DFT results

formula & space group & system & method & remark & result \\
\hline
trigonal MgZnSeS & P3m1, no. 156 & conduction electrons & HSE06 with spin–orbit coupling & - & thermoelectric power at 600 K and a carrier density of 1e+18 cm⁻³ -367 uV/K; thermoelectric power at 600 K and a carrier density of 1e+19 cm⁻³ -181 uV/K; thermoelectric power at 600 K and a carrier density of 1e+20 cm⁻³ -56 uV/K \\
LaSnSbO6 & P312 & holes & HSE06 with spin–orbit coupling & - & thermoelectric power at 600 K and a carrier density of 1e+18 cm⁻³ 833 uV/K; thermoelectric power at 600 K and a carrier density of 1e+19 cm⁻³ 634 uV/K; thermoelectric power at 600 K and a carrier density of 1e+20 cm⁻³ 436 uV/K; thermoelectric power at 600 K and a carrier density of 1e+21 cm⁻³ 238 uV/K \\
hexagonal SrSnSi$_3$O$_9$ & P$\bar{6}$c2, no. 188 & free holes & HSE06 with spin–orbit coupling & - & thermoelectric power at 600 K and a carrier density of 1e+18 cm⁻³ 761 uV/K; thermoelectric power at 600 K and a carrier density of 1e+19 cm⁻³ 562 uV/K; thermoelectric power at 600 K and a carrier density of 1e+20 cm⁻³ 364 uV/K; thermoelectric power at 600 K and a carrier density of 1e+21 cm⁻³ 165 uV/K \\
SrGeO3 & P-1 & electrons & hybrid DFT (HSE06) & - & thermoelectric power at 600 K and a carrier density of 1e+18 cm⁻³ -473 uV/K; thermoelectric power at 600 K and a carrier density of 1e+19 cm⁻³ -278 uV/K; thermoelectric power at 600 K and a carrier density of 1e+20 cm⁻³ -111 uV/K \\
SnC2O4 & C2/c & electrons & HSE06 with spin–orbit coupling & - & thermoelectric power at 600 K and a carrier density of 1e+18 cm⁻³ -791 uV/K; thermoelectric power at 600 K and a carrier density of 1e+19 cm⁻³ -592 uV/K; thermoelectric power at 600 K and a carrier density of 1e+20 cm⁻³ -394 uV/K; thermoelectric power at 600 K and a carrier density of 1e+21 cm⁻³ -197 uV/K \\
cubic Na$_3$OCl & Pm$\bar{3}$m, no. 221 & conduction electrons & r2SCAN with spin–orbit coupling & - & thermoelectric power at 600 K and a carrier density of 1e+18 cm⁻³ -461 uV/K; thermoelectric power at 600 K and a carrier density of 1e+19 cm⁻³ -267 uV/K; thermoelectric power at 600 K and a carrier density of 1e+20 cm⁻³ -102 uV/K \\
tetragonal CuHg$_2$BSe$_4$ & I$\bar{4}$, no. 82 & free holes & r2SCAN with spin–orbit coupling & The undoped crystal's own electrons and holes change the coefficient by 10 μV/K or more up to 10¹⁹ per cm³ at 300 K, up to 10²⁰ at 600 K and up to 10²⁰ at 900 K, and the second set's often at heavier doping and lower temperature too. Those values, of which some even have their sign reversed, hang on the gap, and on giving electrons and holes the same relaxation time. r2SCAN usually makes a gap too narrow & thermoelectric power at 600 K and a carrier density of 1e+18 cm⁻³ -70 uV/K; thermoelectric power at 600 K and a carrier density of 1e+19 cm⁻³ 37 uV/K; thermoelectric power at 600 K and a carrier density of 1e+20 cm⁻³ 249 uV/K; thermoelectric power at 600 K and a carrier density of 1e+21 cm⁻³ 132 uV/K \\
monoclinic Zr$_2$TiNi$_3$PdAs$_4$ & Pm, no. 6 & free holes & HSE06 with spin–orbit coupling & - & thermoelectric power at 600 K and a carrier density of 1e+18 cm⁻³ -6 uV/K; thermoelectric power at 600 K and a carrier density of 1e+19 cm⁻³ -5 uV/K; thermoelectric power at 600 K and a carrier density of 1e+20 cm⁻³ 2 uV/K; thermoelectric power at 600 K and a carrier density of 1e+21 cm⁻³ 35 uV/K \\
KCaCl3 & Pm-3m & holes & r2SCAN with spin–orbit coupling & - & thermoelectric power at 600 K and a carrier density of 1e+18 cm⁻³ 801 uV/K; thermoelectric power at 600 K and a carrier density of 1e+19 cm⁻³ 603 uV/K; thermoelectric power at 600 K and a carrier density of 1e+20 cm⁻³ 404 uV/K; thermoelectric power at 600 K and a carrier density of 1e+21 cm⁻³ 208 uV/K \\
C1 Nd1 Rh3 & Pm$\bar{3}$m & conduction-band electrons & r2SCAN with spin–orbit coupling & The undoped crystal's own electrons and holes change the coefficient by 10 μV/K or more up to 10²¹ per cm³ at 300 K, up to 10²¹ at 600 K and up to 10²¹ at 900 K, and the second set's often at heavier doping and lower temperature too. Those values hang on the overlap, and on giving electrons and holes the same relaxation time. r2SCAN can close a real gap. In the DFT code and without spin-orbit coupling, HSE06 gives these bands no gap & thermoelectric power at 600 K and a carrier density of 1e+18 cm⁻³ -12 uV/K; thermoelectric power at 600 K and a carrier density of 1e+19 cm⁻³ -12 uV/K; thermoelectric power at 600 K and a carrier density of 1e+20 cm⁻³ -12 uV/K; thermoelectric power at 600 K and a carrier density of 1e+21 cm⁻³ -14 uV/K \\
BaRh2Si9 & C2/c & electrons & r2SCAN with spin–orbit coupling & The undoped crystal's own electrons and holes change the coefficient by 10 μV/K or more up to 10¹⁹ per cm³ at 300 K, up to 10²⁰ at 600 K and up to 10²⁰ at 900 K, and the second set's often at heavier doping and lower temperature too. Those values, of which some even have their sign reversed, hang on the gap, and on giving electrons and holes the same relaxation time. HSE06 gives these bands a gap of 0.33 eV & thermoelectric power at 600 K and a carrier density of 1e+18 cm⁻³ 90 uV/K; thermoelectric power at 600 K and a carrier density of 1e+19 cm⁻³ 48 uV/K; thermoelectric power at 600 K and a carrier density of 1e+20 cm⁻³ -149 uV/K; thermoelectric power at 600 K and a carrier density of 1e+21 cm⁻³ -47 uV/K \\
tetragonal Sn$_4$GeSe$_5$ & I4, no. 79 & conduction electrons & r2SCAN with spin–orbit coupling & The undoped crystal's own electrons and holes change the coefficient by 10 μV/K or more up to 10¹⁹ per cm³ at 600 K and up to 10²⁰ at 900 K, and the second set's often at heavier doping and lower temperature too. Those values hang on the gap, and on giving electrons and holes the same relaxation time. r2SCAN usually makes a gap too narrow. HSE06 gives these bands a gap of 0.34 eV & thermoelectric power at 600 K and a carrier density of 1e+18 cm⁻³ -78 uV/K; thermoelectric power at 600 K and a carrier density of 1e+19 cm⁻³ -262 uV/K; thermoelectric power at 600 K and a carrier density of 1e+20 cm⁻³ -152 uV/K; thermoelectric power at 600 K and a carrier density of 1e+21 cm⁻³ -58 uV/K \\
tetragonal La$_2$Zr$_2$O$_5$Se$_2$ & I4/mmm, no. 139 & free holes & HSE06 with spin–orbit coupling & - & thermoelectric power at 600 K and a carrier density of 1e+18 cm⁻³ 527 uV/K; thermoelectric power at 600 K and a carrier density of 1e+19 cm⁻³ 329 uV/K; thermoelectric power at 600 K and a carrier density of 1e+20 cm⁻³ 140 uV/K; thermoelectric power at 600 K and a carrier density of 1e+21 cm⁻³ 55 uV/K \\
pseudobrookite-type Sc$_2$TiO$_5$ & - & free holes & r2SCAN with spin–orbit coupling & - & thermoelectric power at 600 K and a carrier density of 1e+18 cm⁻³ 718 uV/K; thermoelectric power at 600 K and a carrier density of 1e+19 cm⁻³ 520 uV/K; thermoelectric power at 600 K and a carrier density of 1e+20 cm⁻³ 324 uV/K; thermoelectric power at 600 K and a carrier density of 1e+21 cm⁻³ 146 uV/K \\
orthorhombic Hf$_3$O$_3$N$_2$ & Cmc2$_1$, no. 36 & free holes & HSE06 with spin–orbit coupling & - & thermoelectric power at 600 K and a carrier density of 1e+18 cm⁻³ 765 uV/K; thermoelectric power at 600 K and a carrier density of 1e+19 cm⁻³ 567 uV/K; thermoelectric power at 600 K and a carrier density of 1e+20 cm⁻³ 369 uV/K; thermoelectric power at 600 K and a carrier density of 1e+21 cm⁻³ 175 uV/K \\
monoclinic Sr$_3$MoO$_6$ & C2/m, no. 12 & conduction electrons & r2SCAN with spin–orbit coupling & - & thermoelectric power at 600 K and a carrier density of 1e+18 cm⁻³ -678 uV/K; thermoelectric power at 600 K and a carrier density of 1e+19 cm⁻³ -481 uV/K; thermoelectric power at 600 K and a carrier density of 1e+20 cm⁻³ -292 uV/K; thermoelectric power at 600 K and a carrier density of 1e+21 cm⁻³ -139 uV/K \\
monoclinic Na(H$_3$PO$_4$)(HSO$_4$) & P2$_1$, no. 4 & free holes & r2SCAN with spin–orbit coupling & The holes are so heavy that they may hop rather than move in bands, which the calculation assumes & thermoelectric power at 600 K and a carrier density of 1e+18 cm⁻³ 840 uV/K; thermoelectric power at 600 K and a carrier density of 1e+19 cm⁻³ 642 uV/K; thermoelectric power at 600 K and a carrier density of 1e+20 cm⁻³ 443 uV/K; thermoelectric power at 600 K and a carrier density of 1e+21 cm⁻³ 243 uV/K \\
monoclinic C$_4$H$_8$BNaO$_4$ & C2/c, no. 15 & free holes & r2SCAN with spin–orbit coupling & - & thermoelectric power at 600 K and a carrier density of 1e+18 cm⁻³ 735 uV/K; thermoelectric power at 600 K and a carrier density of 1e+19 cm⁻³ 536 uV/K; thermoelectric power at 600 K and a carrier density of 1e+20 cm⁻³ 338 uV/K; thermoelectric power at 600 K and a carrier density of 1e+21 cm⁻³ 138 uV/K \\
hexagonal K$_2$ReH$_9$ & P$\bar{6}$2m, no. 189 & free holes & HSE06 with spin–orbit coupling & The holes are so heavy that they may hop rather than move in bands, which the calculation assumes & thermoelectric power at 600 K and a carrier density of 1e+18 cm⁻³ 764 uV/K; thermoelectric power at 600 K and a carrier density of 1e+19 cm⁻³ 565 uV/K; thermoelectric power at 600 K and a carrier density of 1e+20 cm⁻³ 367 uV/K; thermoelectric power at 600 K and a carrier density of 1e+21 cm⁻³ 168 uV/K \\
TlHgCl3 & Pnma & electrons & HSE06 with spin–orbit coupling & - & thermoelectric power at 600 K and a carrier density of 1e+18 cm⁻³ -626 uV/K; thermoelectric power at 600 K and a carrier density of 1e+19 cm⁻³ -428 uV/K; thermoelectric power at 600 K and a carrier density of 1e+20 cm⁻³ -232 uV/K; thermoelectric power at 600 K and a carrier density of 1e+21 cm⁻³ -55 uV/K \\
tetragonal Ca$_2$MgSi$_2$O$_7$ & P$\bar{4}$2$_1$m, no. 113 & free holes & r2SCAN with spin–orbit coupling & - & thermoelectric power at 600 K and a carrier density of 1e+18 cm⁻³ 833 uV/K; thermoelectric power at 600 K and a carrier density of 1e+19 cm⁻³ 634 uV/K; thermoelectric power at 600 K and a carrier density of 1e+20 cm⁻³ 436 uV/K; thermoelectric power at 600 K and a carrier density of 1e+21 cm⁻³ 239 uV/K \\
triclinic Na$_2$SnGe$_2$O$_6$(OH)$_2$ & P$\bar{1}$, no. 2 & free holes & HSE06 with spin–orbit coupling & The holes are so heavy that they may hop rather than move in bands, which the calculation assumes & thermoelectric power at 600 K and a carrier density of 1e+18 cm⁻³ 784 uV/K; thermoelectric power at 600 K and a carrier density of 1e+19 cm⁻³ 586 uV/K; thermoelectric power at 600 K and a carrier density of 1e+20 cm⁻³ 387 uV/K; thermoelectric power at 600 K and a carrier density of 1e+21 cm⁻³ 187 uV/K \\
orthorhombic AgZrF$_5$ & Immm, no. 71 & free holes & r2SCAN with spin–orbit coupling & - & thermoelectric power at 600 K and a carrier density of 1e+18 cm⁻³ 809 uV/K; thermoelectric power at 600 K and a carrier density of 1e+19 cm⁻³ 611 uV/K; thermoelectric power at 600 K and a carrier density of 1e+20 cm⁻³ 412 uV/K; thermoelectric power at 600 K and a carrier density of 1e+21 cm⁻³ 212 uV/K \\
B-type Sc$_2$O$_3$ & C2/m, no. 12 & free holes & HSE06 with spin–orbit coupling & - & thermoelectric power at 600 K and a carrier density of 1e+18 cm⁻³ 725 uV/K; thermoelectric power at 600 K and a carrier density of 1e+19 cm⁻³ 527 uV/K; thermoelectric power at 600 K and a carrier density of 1e+20 cm⁻³ 333 uV/K; thermoelectric power at 600 K and a carrier density of 1e+21 cm⁻³ 167 uV/K \\
CaRhF5 & C2/c & electrons & HSE06 with spin–orbit coupling & - & thermoelectric power at 600 K and a carrier density of 1e+18 cm⁻³ -757 uV/K; thermoelectric power at 600 K and a carrier density of 1e+19 cm⁻³ -558 uV/K; thermoelectric power at 600 K and a carrier density of 1e+20 cm⁻³ -360 uV/K; thermoelectric power at 600 K and a carrier density of 1e+21 cm⁻³ -160 uV/K \\
usovite (Ba$_2$CaMgAl$_2$F$_{14}$) & - & conduction electrons & r2SCAN with spin–orbit coupling & - & thermoelectric power at 600 K and a carrier density of 1e+18 cm⁻³ -500 uV/K; thermoelectric power at 600 K and a carrier density of 1e+19 cm⁻³ -304 uV/K; thermoelectric power at 600 K and a carrier density of 1e+20 cm⁻³ -129 uV/K \\
monoclinic Zn$_2$Sn$_2$SbAs$_3$ & C2, no. 5 & conduction electrons & r2SCAN with spin–orbit coupling & The undoped crystal's own electrons and holes change the coefficient by 10 μV/K or more up to 10¹⁸ per cm³ at 600 K and up to 10¹⁹ at 900 K, and the second set's often at heavier doping and lower temperature too. Those values hang on the gap, and on giving electrons and holes the same relaxation time. r2SCAN usually makes a gap too narrow. HSE06 gives these bands a gap of 0.46 eV & thermoelectric power at 600 K and a carrier density of 1e+18 cm⁻³ -126 uV/K; thermoelectric power at 600 K and a carrier density of 1e+19 cm⁻³ -126 uV/K; thermoelectric power at 600 K and a carrier density of 1e+20 cm⁻³ -104 uV/K \\
monoclinic P$_2$Te$_2$O$_9$ & Cc, no. 9 & conduction electrons & HSE06 with spin–orbit coupling & The electrons are so heavy that they may hop rather than move in bands, which the calculation assumes & thermoelectric power at 600 K and a carrier density of 1e+18 cm⁻³ -756 uV/K; thermoelectric power at 600 K and a carrier density of 1e+19 cm⁻³ -558 uV/K; thermoelectric power at 600 K and a carrier density of 1e+20 cm⁻³ -360 uV/K; thermoelectric power at 600 K and a carrier density of 1e+21 cm⁻³ -164 uV/K \\
monoclinic TiSn$_9$O$_{20}$ & C2/m, no. 12 & conduction electrons & r2SCAN with spin–orbit coupling & - & thermoelectric power at 600 K and a carrier density of 1e+18 cm⁻³ -414 uV/K; thermoelectric power at 600 K and a carrier density of 1e+19 cm⁻³ -223 uV/K; thermoelectric power at 600 K and a carrier density of 1e+20 cm⁻³ -74 uV/K \\
orthorhombic ZnSeO$_3$ & Pnma, no. 62 & conduction electrons & HSE06 with spin–orbit coupling & - & thermoelectric power at 600 K and a carrier density of 1e+18 cm⁻³ -688 uV/K; thermoelectric power at 600 K and a carrier density of 1e+19 cm⁻³ -490 uV/K; thermoelectric power at 600 K and a carrier density of 1e+20 cm⁻³ -296 uV/K; thermoelectric power at 600 K and a carrier density of 1e+21 cm⁻³ -126 uV/K \\
trigonal Ba$_3$P$_6$O$_6$N$_8$ & P$\bar{3}$, no. 147 & conduction electrons & HSE06 with spin–orbit coupling & - & thermoelectric power at 600 K and a carrier density of 1e+18 cm⁻³ -704 uV/K; thermoelectric power at 600 K and a carrier density of 1e+19 cm⁻³ -506 uV/K; thermoelectric power at 600 K and a carrier density of 1e+20 cm⁻³ -310 uV/K; thermoelectric power at 600 K and a carrier density of 1e+21 cm⁻³ -124 uV/K \\
Cu2ZnSiTe2Se2 & C2 & electrons & HSE06 with spin–orbit coupling & - & thermoelectric power at 600 K and a carrier density of 1e+18 cm⁻³ -456 uV/K; thermoelectric power at 600 K and a carrier density of 1e+19 cm⁻³ -272 uV/K; thermoelectric power at 600 K and a carrier density of 1e+20 cm⁻³ -125 uV/K \\